Calculated properties

Task: estimate the DFT (PBEsol) result for PtNi<sub>2</sub> (P-3m1).
Answer: DOS within ~0.2 eV of E<sub>F</sub> 1.577 states/eV per atom, avg. Fermi velocity v<sub>F</sub> 2.855 10⁵ m/s, spin polarization near E<sub>F</sub> -74.93 %, maximum spin magnetic moment on a single atom 0.712 μ_B and orbital magnetic moment μ<sub>L</sub> of the most magnetic species 0.059 μ_B

Q: What does DFT (LDA) give for Ag<sub>4</sub>Cu<sub>3</sub>Al (I4/mmm)?
A: The DOS within ~0.2 eV of E<sub>F</sub> is 0.293 states/eV per atom.

Task: estimate the DFT (PBEsol) result for PtNi<sub>4</sub>In (P-6m2).
Answer: DOS within ~0.2 eV of E<sub>F</sub> 1.468 states/eV per atom, spin polarization near E<sub>F</sub> -30.59 % and maximum spin magnetic moment on a single atom 0.318 μ_B

Task: estimate the DFT (PBEsol) result for ordered La<sub>3</sub>In<sub>0.5</sub>Ga<sub>0.5</sub> (P-6m2) (at 3 GPa).
Answer: DOS within ~0.2 eV of E<sub>F</sub> 1.163 states/eV per atom